With r²SCAN+rVV10, we obtain for Cs₂AgNbS₄ (Fddd) a m*h,a of 0.98 m_e, an effective hole mass along the crystallographic c axis of 1.8 m_e and a hole effective mass along b of 5.9 m_e.
With r²SCAN+rVV10, we obtain for C₂₇H₃₃N₃O₅ (P1) a hole effective mass mh* at 10° from [010] of 15 m_e.
Calculations on Mn₃O₄ (I4₁/a) with r²SCAN+U yield a basal-plane hole effective mass of 10 m_e and an effective hole mass along the crystallographic c axis of 12 m_e.
With r2SCAN, we obtain for K₂TiW₃O₁₂ (R-3m) a basal-plane hole effective mass of 2.9 m_e and an effective hole mass along the crystallographic c axis of 1.5 m_e.
With r²SCAN+rVV10, we obtain for Ag₃I₂F (Cmcm) a m*h,a of 0.86 m_e, a hole effective mass along b of 1.9 m_e and an effective hole mass along the crystallographic c axis of 3.4 m_e.
Calculations on C₁₄H₁₆N₂O₈Zn (P-1) with r²SCAN+rVV10 yield a hole effective mass along a direction 9° from [01−1] of 0.45 m_e, a hole effective mass mh* at 25° from [010] of 4.6 m_e and an effective hole mass along a direction tilted 3° from the normal to the b–c plane of 40 m_e.
With r²SCAN+rVV10, we obtain for FeAlH₃ (Cmcm) an effective hole mass along the crystallographic c axis of 0.16 m_e, a m*h,a of 0.95 m_e and a hole effective mass along b of 15 m_e.
With r²SCAN+rVV10, we obtain for PdS₂ (P2₁/c) an effective hole mass along a direction tilted 27° from the normal to the b–c plane of 0.50 m_e, a hole effective mass along b of 3.1 m_e and a hole band mass in a direction inclined at 27° to [001] of 4.1 m_e.
With r2SCAN, we obtain for Ba4GdSbO8 (Cmmm) a hole effective mass along b of 2.2 m_e, a m*h,a of 12 m_e and an effective hole mass along the crystallographic c axis of 17 m_e.
With r²SCAN+rVV10, we obtain for La₂Te₅O₁₃ (P-1) a hole effective mass along a direction 20° from [111] of 2.3 m_e, a hole effective mass along a direction 10° from [01−1] of 3.7 m_e and a hole effective mass along a direction 16° from [1−1−1] of 6.8 m_e.
Calculations on Na₃FeRh₂O₆ (C2/m) with r²SCAN+U yield a hole effective mass along b of 4.6 m_e and a m*h,a of 5.4 m_e.
Calculations on LaBiSnO₆ (P-31c) with r2SCAN yield a basal-plane hole effective mass of 4.2 m_e and an effective hole mass along the crystallographic c axis of 3.3 m_e.
Calculations on SrGa2Te4 (Cccm) with r²SCAN+rVV10 yield a hole effective mass along b of 0.45 m_e, a m*h,a of 0.56 m_e and an effective hole mass along the crystallographic c axis of 0.92 m_e.
With r2SCAN, we obtain for KFeNpN3 (P-1) a hole effective mass along a direction 15° from [1−11] of 13 m_e and an effective mass of holes at 33° to the a-axis of 20 m_e.
Calculations on YScBrCl₂ (C2/m) with r²SCAN+rVV10 yield a hole effective mass along b of 6.4 m_e and an effective mass of holes at 13° to the a-axis of 24 m_e.
Calculations on Rb₂PaNp₂Se₆ (C2/m) with r²SCAN+rVV10 yield a m*h,a of 13 m_e.
With r²SCAN+rVV10, we obtain for C₉H₁₆O₅Si₂ (C2/c) a hole effective mass along b of 8.0 m_e, a hole effective mass along a direction 22° from [101] of 17 m_e and an effective mass of holes in the [10−1] direction of 27 m_e.
With r²SCAN+rVV10, we obtain for Cs₃Sn₂Br₅Cl₂ (I4/mmm) a basal-plane hole effective mass of 0.096 m_e.
With r2SCAN, we obtain for Fr5ReO6 (C2/m) a hole effective mass along a direction 4° from [101] of 3.1 m_e, a hole effective mass along a direction 6° from [10−1] of 14 m_e and a hole effective mass along b of 18 m_e.
With r2SCAN, we obtain for CuAlSnSe₄ (Imma) an effective hole mass along the crystallographic c axis of 0.59 m_e, a m*h,a of 0.67 m_e and a hole effective mass along b of 0.76 m_e.
With r²SCAN+U+rVV10, we obtain for Fe₃Cl₈ (C2/m) a hole effective mass along b of 29 m_e.
With r2SCAN, we obtain for NaTl₃W₂O₈ (P-3m1) a basal-plane hole effective mass of 2.0 m_e and an effective hole mass along the crystallographic c axis of 0.61 m_e.
Calculations on SrB₂O₄ (Cccm) with r2SCAN yield a m*h,a of 1.3 m_e, a hole effective mass along b of 4.7 m_e and an effective hole mass along the crystallographic c axis of 4.8 m_e.
With r2SCAN, we obtain for Li₃Ca₂RuO₆ (C2/m) a hole effective mass along b of 5.5 m_e, a hole effective mass at 2 degrees from the direction perpendicular to the ab plane of 6.5 m_e and an effective mass of holes at 2° to the a-axis of 9.8 m_e.
Calculations on Y₄N₂S₃ (C2/c) with r2SCAN yield a hole band mass in a direction inclined at 17° to [001] of 0.95 m_e, an effective hole mass along a direction tilted 17° from the normal to the b–c plane of 2.7 m_e and a hole effective mass along b of 3.4 m_e.
With r2SCAN, we obtain for Ba₃LaIrO₆ (R-3c) a basal-plane hole effective mass of 4.4 m_e and an effective hole mass along the crystallographic c axis of 3.4 m_e.
Calculations on GaRhMoO₆ (P4₂nm) with r2SCAN yield a basal-plane hole effective mass of 2.4 m_e.
Calculations on Sr₂FeSbO₆ (P-1) with r²SCAN+U yield a hole effective mass along a direction 5° from [01−1] of 0.63 m_e and a hole effective mass along a direction 5° from [011] of 0.66 m_e.
With r²SCAN+rVV10, we obtain for MgTe₂F₁₀ (Ibam) a m*h,a of 2.9 m_e and an effective hole mass along the crystallographic c axis of 4.8 m_e.
Calculations on Ba₃H₅I (Cmcm) with r2SCAN yield a m*h,a of 0.63 m_e, an effective hole mass along the crystallographic c axis of 1.4 m_e and a hole effective mass along b of 6.4 m_e.
Calculations on BaFe2CmO5 (P4/mmm) with r²SCAN+U yield a basal-plane hole effective mass of 3.0 m_e and an effective hole mass along the crystallographic c axis of 0.87 m_e.
With r²SCAN+rVV10, we obtain for Ca2Bi2Se5 (P-3m1) a basal-plane hole effective mass of 0.60 m_e and an effective hole mass along the crystallographic c axis of 2.0 m_e.